Calculated properties

HSE12s gives La2Pt3NiAl4 (P-4m2, #115) an electronic density of states near the Fermi level (within about 0.4 eV) of 0.597 states/eV per atom.